We ran DFT-r2SCAN on Pca2₁ ZrO₂ with 6.25% In on cation sites, compensated by vacancies on 1.56% of O sites ((111)-oriented film at +2% epitaxial strain, biaxial, one Zr₃₀In₂O₆₃ special quasirandom structure, uniform switching in which polar layers become spacers and vice versa) (remark: not checked against measurements) and found that its switching barrier E_b is 23.5 meV per formula unit, its energy of the switched state referenced to the as-built state, dopants staying on the same sites is 5.1 meV per formula unit and its spontaneous polarization P_s (half the switched charge along c) is 41.5 μC/cm2. When As-substituted 2H-MoTe₂ (P63/mmc, 1% of Te replaced, N_As = 2.6×10²⁰ cm⁻³) (periodically doped bulk layered solid, neutral dopants, cell held at the pristine r2SCAN+rVV10 size and shape, no spin-orbit interaction) is calculated with r2SCAN on r2SCAN+rVV10 geometries (remark: not checked against measurements), the distance of the Fermi level below the top of the valence band when as many holes are added to the undoped host's rigid bands is 0.097 eV and the density of states at E_F with the host bands unperturbed and E_F shifted to give the same hole concentration is 5.3e+21 per eV per cm³. When breakdown of CH₂NH₂ already adsorbed on platinum (111) into CH₂* and NH₂* is calculated with RPBE//rev-vdW-DF2, the barrier height from the adsorbed reactant to the transition state is 1.86 eV. We ran DFT-r2SCAN on a Ga atom (bonded to 4 O; 3.73 Å from the defect) at interstitial H (charge +1; as a hydroxyl; nearest metals Ga at 2.2 Å, Zn at 2.4 Å, Zn at 2.4 Å, Zn at 2.5 Å and In at 2.7 Å) in amorphous InGaZnO₄ quenched at 3 K/ps (remark: such values missed their lab check; a learned potential made the glass) and found that its ⁷¹Ga quadrupole coupling constant (C_Q) is -10.9 MHz and its asymmetry parameter of the nuclear quadrupole interaction is 0.29. When out-diffusion of hydrogen at the (0001) face of ruthenium (initial state: most stable site 2.15–4.3 Å deep, final state: most stable subsurface site down to 2.15 Å, moving atom: the most weakly adsorbed of 9 H per cell (15.7 nm⁻²), others remain adsorbed) is calculated with rev-vdW-DF2 (remark: not checked against measurements; not the effective barrier, as the route passes a lower minimum that would trap the atom), the energy of the saddle point relative to the starting site, without zero-point energy is 0.67 eV. We ran transition-state theory on r2SCAN+rVV10 on the reaction Si-N-H* + AlCl3 → Si-N-AlCl2* + HCl (next cycle's ligand exchange; following N-H* + SiCl4 → N-SiCl3* + HCl and then N-SiCl3* + NH3 → N-SiCl2(NH2)* + HCl and then N-SiCl2(NH2)* + NH3 → N-SiCl(NH2)2* + HCl and then N-SiCl(NH2)2* + NH3 → N-Si(NH2)3* + HCl; the grafted Si is bonded to one NH of the surface) on β-Si₃N₄(0001) with NH₂ at 6.0 × 10¹⁴ cm⁻² and NH at 6.0 × 10¹⁴ cm⁻² (computational cell spanning 1.50 nm^2) (remark: this method missed its lab check on barriers; the products lie above the transition state) and found that its log10 k for the surface reaction of the adsorbed reactant (k in s⁻¹, 100 °C) is 2.1, its log10 k for the surface reaction of the adsorbed reactant (k in s⁻¹, 200 °C) is 4.2, its log10 k for the surface reaction of the adsorbed reactant (k in s⁻¹, 300 °C) is 5.6 and its log10 k for the surface reaction of the adsorbed reactant (k in s⁻¹, 400 °C) is 6.6. We ran transition-state theory on PBEsol with r2SCAN+rVV10's prefactor on one lead atom adsorbed on a graphene sheet (remark: the same calculation in r2SCAN+rVV10 missed its lab check on barriers; only a scale, as the barrier is under 3 kT) and found that its rate constant k_hop(25 °C) per path, easiest direction is 2.6e+11 s⁻¹, its rate constant k_hop(100 °C) per path, easiest direction is 2.7e+11 s⁻¹, its rate constant k_hop(250 °C) per path, easiest direction is 2.7e+11 s⁻¹ and its rate constant k_hop(400 °C) per path, easiest direction is 2.8e+11 s⁻¹. We ran rev-vdW-DF2 on an adlayer of iPr-dad on Al-terminated NiAl(100) (1.49 nm² cell, iPr-dad: 1,4-diisopropyl-1,4-diazabutadiene) (remark: not checked against measurements) and found that its average chemisorption or physisorption energy per adsorbate at 0.7 per nm², negative if bound is -4.05 eV, its average chemisorption or physisorption energy per adsorbate at 1.3 per nm², negative if bound is -4.02 eV and its average chemisorption or physisorption energy per adsorbate at 2.0 per nm², negative if bound is -3.59 eV. When the reaction Cu(CH3CH(CH2)CH3)* → Cu* + CH3CH(CH2)CH3* on Al/Cu-terminated θ-CuAl2(101) is calculated with r2SCAN+rVV10//rev-vdW-DF2 (remark: the same calculation in rev-vdW-DF2 missed its lab check; a bond is so stretched that an adsorbate may be little more than its pieces; the surface itself rearranges; only an estimate, as no saddle converged), the barrier height from the adsorbed reactant to the transition state is 0.17 eV. When H₃PO₄-induced indium–oxygen bond cleavage in [In(OH)₃–OSi(OH)₃]⁻ (a molecular model of indium silicate) in aqueous medium (3 additional explicit waters, etchant concentration 1 mol/L, via initial coordination of the entering group to the metal) is calculated with LC-ωPBE-D3(BJ)/SMD//B3LYP-D4 (remark: this method missed its lab check; includes the metal's uptake of water; the metal may hold too few waters; forms with a further bridge, which can be much lower, were left out), the Gibbs energy of the first transition state relative to the separated reactants (In-O forms and In-O breaks, 25 °C) is -35.0 kJ/mol and the relative Gibbs energy of the post-reaction complex (25 °C, separated reactants as zero) is -59.3 kJ/mol. We ran r2SCAN+rVV10 on the reaction La-O + NH3 → La-NH2 + H-O of one molecule with one La-O bond in vitreous La₂O₃ (minimum over the sampled bonds of this type) (remark: this method missed its lab check on reaction energies; a learned potential made the glass; the search is unsure in glasses with a metal; the attacked bond doesn't fully break) and found that its E(product) − E(empty glass) − E(free molecule) is -0.95 eV. When the reaction CpH* → (Cp)* + H* on Si-terminated HfSi(210) (axes b < c < a) is calculated with optB88-vdW//rev-vdW-DF2 (remark: not checked against measurements), the surface reaction energy ΔE, each adsorbate in its own cell is -0.71 eV. When a freestanding 1.12 nm (110) film of cubic wolfram [Im3̄m] (5 layers of atoms, upper face decorated with ordered fluorine adatoms (7 nm⁻²), J ∥ [001], T = 300 K) is calculated with RPBE on rescaled r2SCAN geometries (remark: not checked against measurements), the ballistic conductance per unit width is 13.6 G₀/nm, the ballistic conductance per unit cross-sectional area is 0.931 ×10¹⁵ S/m², the ballistic conductance per area normalized to the bulk value is 1.03, the conductivity relative to bulk at the same constant relaxation time is 0.786 and the ballistic conductance relative to the clean film along the same crystal direction is 0.775. When a Zn atom (neighbours O at 1.87, 1.88 and 1.93 Å; nearest metal Zn at 2.88 Å; 2.32 Å from the defect) at an O vacancy (charge +2; the missing O was bonded to 4 Zn; nearest metals Zn at 2.0 Å, Zn at 2.1 Å, Zn at 2.3 Å, Zn at 2.5 Å and Zn at 3.5 Å) in amorphous InZnO_x (In/Zn = 1/2) is calculated with DFT-r2SCAN (remark: such values missed their lab check; a learned potential made the glass; includes a lasting rearrangement of the glass), the ⁶⁷Zn quadrupole coupling constant (C_Q) is 53.7 MHz and the asymmetry parameter of the nuclear quadrupole interaction is 0.19. When an O atom (bonded to 2 In and 1 Zn; 3.67 Å from the defect) at interstitial H (charge -1; as a hydroxyl; nearest metals In at 2.6 Å, In at 2.6 Å, In at 2.8 Å, In at 2.9 Å and Zn at 2.9 Å) in amorphous In-Ga-Zn oxide (In:Ga:Zn = 10:1:1) is calculated with HSE06 on r2SCAN geometries (remark: such values missed their lab check; a learned potential made the glass; metals trap two of the electrons, and in HSE06 such forms are almost never as stable as charge +1; includes a lasting rearrangement of the glass), the ¹⁷O quadrupolar coupling constant C_Q is 3.37 MHz. When the band of the O-H stretch of hydrogen-bonded OH bonded to three Ti (the lower in wavenumber of 2 such; one mode per cell) at the reacting site after the step O-H* + MoO2Cl2 → O-MoO2Cl* + HCl on TiN(111), with a full layer of O in the places of the next N, and H on one O in three (0.9 nm² cell) is calculated with DFT-PBEsol (remark: such values missed their lab check in r2SCAN+rVV10; an idealized termination; the product may have lower forms), the ω_harm is 3142 cm-1.